Calculated properties

SrZnSi (P63/mmc), (11-20) surface, 6.4 Å film; DFT-LDA (remark: doubtful: it includes the strain energy of another functional's geometry); surface energy: 1.3 J/m2
MgLaPt (P4/nmm), (100) surface, film 6.3 angstroms in thickness; GGA-PBEsol; surface energy: 1.1 J/m2